HSE predicts that a W_Nb center (next to 3 S and 3 Se) in Li2Nb2SSe3 (space group P3m1) (1 out of 8) has a calculated widest gap near the Fermi level of 0.684 eV and a calculated gap between filled and empty levels of 0.000 eV.
vdW-DF2 gives a Cd_Sn center in AuPd2Sn (space group P4/mmm) (1 out of 8) (remark: doubtful: it includes the strain energy of another functional's geometry) a substitution energy of -0.73 eV.
r²SCAN predicts that Cl substituting for S (3-fold site) in Hf5S8 (space group R-3m) (1 in 16) has a substitution energy of 0.26 eV.
HSE06+D3 gives a nanosheet of At2Cd (space group R-3m) (4L) a mean distance to the nearest neighbour of 3.087 Å, a height between the outermost atoms of 25.25 Å and a mean spacing of the layers of 7.229 Å.
optPBE-vdW predicts that an In_Ge center in CrFeGeRu (space group R3m) (1 out of 8) (remark: doubtful) has a net spin moment of the cell of 0.134 μB and a largest spin moment on one atom of 2.030 μB.
r2SCAN+D4 predicts that a Cd_Zn center in As2InRbZn (space group C2/m) (1 out of 6) has a substitution energy of 0.20 eV.
r2SCAN+SOC predicts that the (11-20) face of Mo5Ta (space group P-3m1) (6.7 Å thick) (remark: doubtful: it includes the strain energy of another functional's geometry) has a surface energy of 3.14 J/m2.
HSE predicts that Ga2SeTe2 (space group Cc) has a lattice constant a of 12.50 Å, a lattice constant b of 7.111 Å, a lattice constant c of 7.981 Å, a density of 5.158 g/cm³, a mean distance to the nearest neighbour of 2.475 Å and a β of the conventional cell of 120.7 °.